TaCoSi (F-43m), temperature: 600, bands: hse06, carriers: holes, doping: 19 by AMSET without the carriers' screening of phonons (r2SCAN's bands fitted to HSE06's, with spin-orbit coupling) → AMSET-calculated hole mobility μh at 600 K 42 cm²/(V s), μh (AMSET, 600 K, second-best axis) 42 cm²/(V s), POP share of the total hole scattering rate at 600 K (pure crystal) 92 %, Fröhlich scattering rate for holes in the pristine material at 600 K 48.2 per ps, μp from AMSET at 600 K and 10¹⁹ holes/cm³ 36 cm²/(V s), hole conductivity σp from AMSET (10¹⁹ holes/cm³, 600 K) 57 S/cm
SrSn4Te5 (I4), temperature: 600, bands: hse06, carriers: holes, doping: 19 by AMSET without the carriers' screening of phonons (r2SCAN's bands fitted to HSE06's, with spin-orbit coupling) → AMSET-calculated hole mobility μh at 600 K 68 cm²/(V s), μh (AMSET, 600 K, second-best axis) 67 cm²/(V s), POP share of the total hole scattering rate at 600 K (pure crystal) 93 %, Fröhlich scattering rate for holes in the pristine material at 600 K 89.8 per ps, μp from AMSET at 600 K and 10¹⁹ holes/cm³ 66 cm²/(V s), hole conductivity σp from AMSET (10¹⁹ holes/cm³, 600 K) 106 S/cm
Ca6Sn2NF (No. 225) by AMSET without the carriers' screening of phonons (r2SCAN's bands fitted to HSE06's, with spin-orbit coupling) → AMSET-calculated hole mobility μh at 600 K 126 cm²/(V s), (S²σ)_max for hole doping (AMSET, T = 600 K) 15.7 μW/(cm K²), AMSET thermopower at 600 K for 10¹⁹ cm⁻³ hole doping 255 μV/K, maximum p-type thermoelectric figure of merit at 600 K (assumed κL) 0.59, μh (AMSET, 600 K, second-best axis) 126 cm²/(V s), Fröhlich scattering rate for holes in the pristine material at 600 K 69.9 per ps
CuAuWTe4 (No. 112), temperature: 600, bands: hse06, carriers: holes, doping: 19 by AMSET without the carriers' screening of phonons (r2SCAN's bands fitted to HSE06's, with spin-orbit coupling) → AMSET-calculated hole mobility μh at 600 K 75 cm²/(V s), μh (AMSET, 600 K, second-best axis) 91 cm²/(V s), POP share of the total hole scattering rate at 600 K (pure crystal) 91 %, Fröhlich scattering rate for holes in the pristine material at 600 K 35.9 per ps, μp from AMSET at 600 K and 10¹⁹ holes/cm³ 50 cm²/(V s), hole conductivity σp from AMSET (10¹⁹ holes/cm³, 600 K) 80 S/cm
Ga2Te5 (C2/m), temperature: 600, bands: hse06, carriers: holes, doping: 19 by AMSET without the carriers' screening of phonons (r2SCAN's bands fitted to HSE06's, with spin-orbit coupling) → AMSET-calculated hole mobility μh at 600 K 21 cm²/(V s), μh (AMSET, 600 K, second-best axis) 19 cm²/(V s), POP share of the total hole scattering rate at 600 K (pure crystal) 91 %, Fröhlich scattering rate for holes in the pristine material at 600 K 149.6 per ps, μp from AMSET at 600 K and 10¹⁹ holes/cm³ 19 cm²/(V s), hole conductivity σp from AMSET (10¹⁹ holes/cm³, 600 K) 30 S/cm
CaLa2Te4 (No. 122) by AMSET without the carriers' screening of phonons (r2SCAN's bands fitted to HSE06's, with spin-orbit coupling) → AMSET-calculated hole mobility μh at 600 K 12 cm²/(V s), (S²σ)_max for hole doping (AMSET, T = 600 K) 7.2 μW/(cm K²), AMSET thermopower at 600 K for 10¹⁹ cm⁻³ hole doping 372 μV/K, maximum p-type thermoelectric figure of merit at 600 K (assumed κL) 0.32, μh (AMSET, 600 K, second-best axis) 16 cm²/(V s), Fröhlich scattering rate for holes in the pristine material at 600 K 208.1 per ps
CsCuO (Cmcm), temperature: 600, bands: hse06, carriers: holes, doping: 19 by AMSET without the carriers' screening of phonons (r2SCAN's bands fitted to HSE06's, with spin-orbit coupling) → AMSET-calculated hole mobility μh at 600 K 2 cm²/(V s), μh (AMSET, 600 K, second-best axis) 0.0 cm²/(V s), POP share of the total hole scattering rate at 600 K (pure crystal) 97 %, Fröhlich scattering rate for holes in the pristine material at 600 K 1026.2 per ps, μp from AMSET at 600 K and 10¹⁹ holes/cm³ 2 cm²/(V s), hole conductivity σp from AMSET (10¹⁹ holes/cm³, 600 K) 3 S/cm
ruthenium tetraphosphide (RuP4) (No. 15), temperature: 600, bands: hse06, carriers: holes, doping: 19 by AMSET without the carriers' screening of phonons (r2SCAN's bands fitted to HSE06's, with spin-orbit coupling) → AMSET-calculated hole mobility μh at 600 K 50 cm²/(V s), μh (AMSET, 600 K, second-best axis) 47 cm²/(V s), POP share of the total hole scattering rate at 600 K (pure crystal) 94 %, Fröhlich scattering rate for holes in the pristine material at 600 K 35.5 per ps, μp from AMSET at 600 K and 10¹⁹ holes/cm³ 35 cm²/(V s), hole conductivity σp from AMSET (10¹⁹ holes/cm³, 600 K) 56 S/cm
BaMgHgSb2 (No. 62), temperature: 600, bands: hse06, carriers: holes, doping: 19 by AMSET without the carriers' screening of phonons (r2SCAN's bands fitted to HSE06's, with spin-orbit coupling) → AMSET-calculated hole mobility μh at 600 K 11 cm²/(V s), μh (AMSET, 600 K, second-best axis) 8 cm²/(V s), POP share of the total hole scattering rate at 600 K (pure crystal) 96 %, Fröhlich scattering rate for holes in the pristine material at 600 K 200.8 per ps, μp from AMSET at 600 K and 10¹⁹ holes/cm³ 11 cm²/(V s), hole conductivity σp from AMSET (10¹⁹ holes/cm³, 600 K) 18 S/cm
In4Ga3N7 (P31), temperature: 600, bands: hse06, carriers: holes, doping: 19 by AMSET without the carriers' screening of phonons (r2SCAN's bands fitted to HSE06's, with spin-orbit coupling) → AMSET-calculated hole mobility μh at 600 K 19 cm²/(V s), μh (AMSET, 600 K, second-best axis) 17 cm²/(V s), POP share of the total hole scattering rate at 600 K (pure crystal) 88 %, Fröhlich scattering rate for holes in the pristine material at 600 K 72.0 per ps, μp from AMSET at 600 K and 10¹⁹ holes/cm³ 13 cm²/(V s), hole conductivity σp from AMSET (10¹⁹ holes/cm³, 600 K) 20 S/cm
Th3P4-type Th3As4, temperature: 600, bands: hse06, carriers: holes, doping: 19 by AMSET without the carriers' screening of phonons (r2SCAN's bands fitted to HSE06's, with spin-orbit coupling) → AMSET-calculated hole mobility μh at 600 K 42 cm²/(V s), μh (AMSET, 600 K, second-best axis) 42 cm²/(V s), POP share of the total hole scattering rate at 600 K (pure crystal) 94 %, Fröhlich scattering rate for holes in the pristine material at 600 K 64.6 per ps, μp from AMSET at 600 K and 10¹⁹ holes/cm³ 38 cm²/(V s), hole conductivity σp from AMSET (10¹⁹ holes/cm³, 600 K) 63 S/cm
CuTaWSe4 (No. 31), temperature: 600, bands: hse06, carriers: holes, doping: 19 by AMSET without the carriers' screening of phonons (r2SCAN's bands fitted to HSE06's, with spin-orbit coupling) → AMSET-calculated hole mobility μh at 600 K 160 cm²/(V s), μh (AMSET, 600 K, second-best axis) 170 cm²/(V s), POP share of the total hole scattering rate at 600 K (pure crystal) 80 %, Fröhlich scattering rate for holes in the pristine material at 600 K 12.9 per ps, μp from AMSET at 600 K and 10¹⁹ holes/cm³ 95 cm²/(V s), hole conductivity σp from AMSET (10¹⁹ holes/cm³, 600 K) 153 S/cm
CuGaSi2As4 (No. 121), temperature: 600, bands: hse06, carriers: holes, doping: 19 by AMSET without the carriers' screening of phonons (r2SCAN's bands fitted to HSE06's, with spin-orbit coupling) → AMSET-calculated hole mobility μh at 600 K 323 cm²/(V s), μh (AMSET, 600 K, second-best axis) 347 cm²/(V s), POP share of the total hole scattering rate at 600 K (pure crystal) 81 %, Fröhlich scattering rate for holes in the pristine material at 600 K 11.6 per ps, μp from AMSET at 600 K and 10¹⁹ holes/cm³ 162 cm²/(V s), hole conductivity σp from AMSET (10¹⁹ holes/cm³, 600 K) 260 S/cm
CuHg2AlTe4 (No. 121), temperature: 600, bands: hse06, carriers: holes, doping: 19 by AMSET without the carriers' screening of phonons (r2SCAN's bands fitted to HSE06's, with spin-orbit coupling) → AMSET-calculated hole mobility μh at 600 K 28 cm²/(V s), μh (AMSET, 600 K, second-best axis) 28 cm²/(V s), POP share of the total hole scattering rate at 600 K (pure crystal) 96 %, Fröhlich scattering rate for holes in the pristine material at 600 K 118.8 per ps, μp from AMSET at 600 K and 10¹⁹ holes/cm³ 24 cm²/(V s), hole conductivity σp from AMSET (10¹⁹ holes/cm³, 600 K) 39 S/cm
BaCu2SiTe4 (No. 9), temperature: 600, bands: hse06, carriers: holes, doping: 19 by AMSET without the carriers' screening of phonons (r2SCAN's bands fitted to HSE06's, with spin-orbit coupling) → AMSET-calculated hole mobility μh at 600 K 24 cm²/(V s), μh (AMSET, 600 K, second-best axis) 21 cm²/(V s), POP share of the total hole scattering rate at 600 K (pure crystal) 97 %, Fröhlich scattering rate for holes in the pristine material at 600 K 109.2 per ps, μp from AMSET at 600 K and 10¹⁹ holes/cm³ 20 cm²/(V s), hole conductivity σp from AMSET (10¹⁹ holes/cm³, 600 K) 32 S/cm
ordered SnTe0.2S0.8 (No. 36), temperature: 600, bands: hse06, carriers: holes, doping: 19 by AMSET without the carriers' screening of phonons (r2SCAN's bands fitted to HSE06's, with spin-orbit coupling) → AMSET-calculated hole mobility μh at 600 K 19 cm²/(V s), μh (AMSET, 600 K, second-best axis) 19 cm²/(V s), POP share of the total hole scattering rate at 600 K (pure crystal) 84 %, Fröhlich scattering rate for holes in the pristine material at 600 K 123.9 per ps, μp from AMSET at 600 K and 10¹⁹ holes/cm³ 17 cm²/(V s), hole conductivity σp from AMSET (10¹⁹ holes/cm³, 600 K) 28 S/cm
Cu3HgZn2GaSiTe8 (No. 3) by AMSET without the carriers' screening of phonons (r2SCAN's bands fitted to HSE06's, with spin-orbit coupling) → AMSET-calculated hole mobility μh at 600 K 56 cm²/(V s), (S²σ)_max for hole doping (AMSET, T = 600 K) 19.3 μW/(cm K²), AMSET thermopower at 600 K for 10¹⁹ cm⁻³ hole doping 361 μV/K, maximum p-type thermoelectric figure of merit at 600 K (assumed κL) 0.77, μh (AMSET, 600 K, second-best axis) 57 cm²/(V s), Fröhlich scattering rate for holes in the pristine material at 600 K 57.3 per ps
Ru2ZnGa4Ge (No. 84), temperature: 600, bands: hse06, carriers: holes, doping: 19 by AMSET without the carriers' screening of phonons (r2SCAN's bands fitted to HSE06's, with spin-orbit coupling) → AMSET-calculated hole mobility μh at 600 K 66 cm²/(V s), μh (AMSET, 600 K, second-best axis) 63 cm²/(V s), POP share of the total hole scattering rate at 600 K (pure crystal) 98 %, Fröhlich scattering rate for holes in the pristine material at 600 K 58.0 per ps, μp from AMSET at 600 K and 10¹⁹ holes/cm³ 60 cm²/(V s), hole conductivity σp from AMSET (10¹⁹ holes/cm³, 600 K) 97 S/cm
chalcopyrite BeSnAs2 by AMSET without the carriers' screening of phonons (r2SCAN's bands fitted to HSE06's, with spin-orbit coupling) → AMSET-calculated hole mobility μh at 600 K 138 cm²/(V s), (S²σ)_max for hole doping (AMSET, T = 600 K) 35.0 μW/(cm K²), AMSET thermopower at 600 K for 10¹⁹ cm⁻³ hole doping 341 μV/K, maximum p-type thermoelectric figure of merit at 600 K (assumed κL) 1.00, μh (AMSET, 600 K, second-best axis) 145 cm²/(V s), Fröhlich scattering rate for holes in the pristine material at 600 K 29.2 per ps
TlSe-type thallium indium sulfide (No. 140), temperature: 600, bands: hse06, carriers: holes, doping: 19 by AMSET without the carriers' screening of phonons (r2SCAN's bands fitted to HSE06's, with spin-orbit coupling) → AMSET-calculated hole mobility μh at 600 K 7 cm²/(V s), μh (AMSET, 600 K, second-best axis) 10 cm²/(V s), POP share of the total hole scattering rate at 600 K (pure crystal) 97 %, Fröhlich scattering rate for holes in the pristine material at 600 K 421.2 per ps, μp from AMSET at 600 K and 10¹⁹ holes/cm³ 7 cm²/(V s), hole conductivity σp from AMSET (10¹⁹ holes/cm³, 600 K) 12 S/cm
Tl2GeTe3 (P21/c), temperature: 600, bands: hse06, carriers: holes, doping: 19 by AMSET without the carriers' screening of phonons (r2SCAN's bands fitted to HSE06's, with spin-orbit coupling) → AMSET-calculated hole mobility μh at 600 K 29 cm²/(V s), μh (AMSET, 600 K, second-best axis) 23 cm²/(V s), POP share of the total hole scattering rate at 600 K (pure crystal) 96 %, Fröhlich scattering rate for holes in the pristine material at 600 K 126.4 per ps, μp from AMSET at 600 K and 10¹⁹ holes/cm³ 28 cm²/(V s), hole conductivity σp from AMSET (10¹⁹ holes/cm³, 600 K) 44 S/cm
Cd2NiO4 (No. 91), temperature: 600, bands: hse06, carriers: holes, doping: 19 by AMSET without the carriers' screening of phonons (r2SCAN's bands fitted to HSE06's, with spin-orbit coupling) → AMSET-calculated hole mobility μh at 600 K 1 cm²/(V s), μh (AMSET, 600 K, second-best axis) 1 cm²/(V s), POP share of the total hole scattering rate at 600 K (pure crystal) 99 %, Fröhlich scattering rate for holes in the pristine material at 600 K 332.3 per ps, μp from AMSET at 600 K and 10¹⁹ holes/cm³ 1 cm²/(V s), hole conductivity σp from AMSET (10¹⁹ holes/cm³, 600 K) 1 S/cm
AuAlSnTe4 (No. 5) by AMSET without the carriers' screening of phonons (r2SCAN's bands fitted to HSE06's, with spin-orbit coupling) → AMSET-calculated hole mobility μh at 600 K 15 cm²/(V s), (S²σ)_max for hole doping (AMSET, T = 600 K) 10.2 μW/(cm K²), AMSET thermopower at 600 K for 10¹⁹ cm⁻³ hole doping 428 μV/K, maximum p-type thermoelectric figure of merit at 600 K (assumed κL) 0.48, μh (AMSET, 600 K, second-best axis) 10 cm²/(V s), Fröhlich scattering rate for holes in the pristine material at 600 K 108.7 per ps
bismuth copper selenium oxide (BiCuOSe) (No. 129), temperature: 600, bands: hse06, carriers: holes, doping: 19 by AMSET without the carriers' screening of phonons (r2SCAN's bands fitted to HSE06's, with spin-orbit coupling) → AMSET-calculated hole mobility μh at 600 K 7 cm²/(V s), μh (AMSET, 600 K, second-best axis) 9 cm²/(V s), POP share of the total hole scattering rate at 600 K (pure crystal) 98 %, Fröhlich scattering rate for holes in the pristine material at 600 K 272.3 per ps, μp from AMSET at 600 K and 10¹⁹ holes/cm³ 6 cm²/(V s), hole conductivity σp from AMSET (10¹⁹ holes/cm³, 600 K) 10 S/cm
Ba3CeTe7 (No. 44), temperature: 600, bands: hse06, carriers: holes, doping: 19 by AMSET without the carriers' screening of phonons (r2SCAN's bands fitted to HSE06's, with spin-orbit coupling) → AMSET-calculated hole mobility μh at 600 K 1 cm²/(V s), μh (AMSET, 600 K, second-best axis) 1 cm²/(V s), POP share of the total hole scattering rate at 600 K (pure crystal) 94 %, Fröhlich scattering rate for holes in the pristine material at 600 K 349.6 per ps, μp from AMSET at 600 K and 10¹⁹ holes/cm³ 1 cm²/(V s), hole conductivity σp from AMSET (10¹⁹ holes/cm³, 600 K) 2 S/cm
Cu2ZnSiTe3S (Cm) by AMSET without the carriers' screening of phonons (r2SCAN's bands fitted to HSE06's, with spin-orbit coupling) → AMSET-calculated hole mobility μh at 600 K 73 cm²/(V s), (S²σ)_max for hole doping (AMSET, T = 600 K) 22.7 μW/(cm K²), AMSET thermopower at 600 K for 10¹⁹ cm⁻³ hole doping 329 μV/K, maximum p-type thermoelectric figure of merit at 600 K (assumed κL) 0.60, μh (AMSET, 600 K, second-best axis) 43 cm²/(V s), Fröhlich scattering rate for holes in the pristine material at 600 K 47.3 per ps
IrSbAs (No. 14), temperature: 600, bands: hse06, carriers: holes, doping: 19 by AMSET without the carriers' screening of phonons (r2SCAN's bands fitted to HSE06's, with spin-orbit coupling) → AMSET-calculated hole mobility μh at 600 K 93 cm²/(V s), μh (AMSET, 600 K, second-best axis) 85 cm²/(V s), POP share of the total hole scattering rate at 600 K (pure crystal) 93 %, Fröhlich scattering rate for holes in the pristine material at 600 K 41.1 per ps, μp from AMSET at 600 K and 10¹⁹ holes/cm³ 78 cm²/(V s), hole conductivity σp from AMSET (10¹⁹ holes/cm³, 600 K) 125 S/cm
Li2Ti2NiPdIn2 (No. 115), temperature: 600, bands: hse06, carriers: holes, doping: 19 by AMSET without the carriers' screening of phonons (r2SCAN's bands fitted to HSE06's, with spin-orbit coupling) → AMSET-calculated hole mobility μh at 600 K 27 cm²/(V s), μh (AMSET, 600 K, second-best axis) 28 cm²/(V s), POP share of the total hole scattering rate at 600 K (pure crystal) 89 %, Fröhlich scattering rate for holes in the pristine material at 600 K 53.3 per ps, μp from AMSET at 600 K and 10¹⁹ holes/cm³ 24 cm²/(V s), hole conductivity σp from AMSET (10¹⁹ holes/cm³, 600 K) 39 S/cm
Ir2HgZnIn4 (P42/m), temperature: 600, bands: hse06, carriers: holes, doping: 19 by AMSET without the carriers' screening of phonons (r2SCAN's bands fitted to HSE06's, with spin-orbit coupling) → AMSET-calculated hole mobility μh at 600 K 97 cm²/(V s), μh (AMSET, 600 K, second-best axis) 61 cm²/(V s), POP share of the total hole scattering rate at 600 K (pure crystal) 96 %, Fröhlich scattering rate for holes in the pristine material at 600 K 41.1 per ps, μp from AMSET at 600 K and 10¹⁹ holes/cm³ 90 cm²/(V s), hole conductivity σp from AMSET (10¹⁹ holes/cm³, 600 K) 178 S/cm
ordered CdSb0.5As0.5 (No. 14), temperature: 600, bands: hse06, carriers: holes, doping: 19 by AMSET without the carriers' screening of phonons (r2SCAN's bands fitted to HSE06's, with spin-orbit coupling) → AMSET-calculated hole mobility μh at 600 K 78 cm²/(V s), μh (AMSET, 600 K, second-best axis) 83 cm²/(V s), POP share of the total hole scattering rate at 600 K (pure crystal) 96 %, Fröhlich scattering rate for holes in the pristine material at 600 K 61.1 per ps, μp from AMSET at 600 K and 10¹⁹ holes/cm³ 72 cm²/(V s), hole conductivity σp from AMSET (10¹⁹ holes/cm³, 600 K) 116 S/cm
ordered CdTe0.75S0.25 (No. 25) by AMSET without the carriers' screening of phonons (r2SCAN's bands fitted to HSE06's, with spin-orbit coupling) → AMSET-calculated hole mobility μh at 600 K 18 cm²/(V s), (S²σ)_max for hole doping (AMSET, T = 600 K) 6.9 μW/(cm K²), AMSET thermopower at 600 K for 10¹⁹ cm⁻³ hole doping 352 μV/K, maximum p-type thermoelectric figure of merit at 600 K (assumed κL) 0.31, μh (AMSET, 600 K, second-best axis) 12 cm²/(V s), Fröhlich scattering rate for holes in the pristine material at 600 K 159.6 per ps
CdZnGe2As4 (No. 82) by AMSET without the carriers' screening of phonons (r2SCAN's bands fitted to HSE06's, with spin-orbit coupling) → AMSET-calculated hole mobility μh at 600 K 159 cm²/(V s), AMSET thermopower at 600 K for 10¹⁹ cm⁻³ hole doping 358 μV/K, μh (AMSET, 600 K, second-best axis) 149 cm²/(V s), Fröhlich scattering rate for holes in the pristine material at 600 K 21.8 per ps, POP share of the total hole scattering rate at 600 K (pure crystal) 86 %, hole conductivity σp from AMSET (10¹⁹ holes/cm³, 600 K) 166 S/cm